Simulation summary

With r2SCAN, we obtain for Sn3SiGe4 in Amm2 a lowest optical phonon at the zone centre (negative if imaginary) of 45.36 cm⁻¹.

Calculations on LiIn2SbTe2 in I-4m2 with HSE06 yield a lowest optical phonon at the zone centre (negative if imaginary) of 41.69 cm⁻¹.

With r2SCAN, we obtain for AuAgCl6 in #149 (sheared by +3.38% between the [0001] and [1-100] axes) a lowest optical phonon at the zone centre (negative if imaginary) of 46.75 cm⁻¹.

With PET-OMat-S (machine-learned potential), we obtain for In3Al2P4Sb in #44 a lowest optical phonon at the zone centre (negative if imaginary) of 44.29 cm⁻¹.